DFT results

crystal, symmetry, functional, magnetic moment per atom [μB per atom]
Cl18Nb6Rb2Sr, R-3, r2SCAN+rVV10, 0.00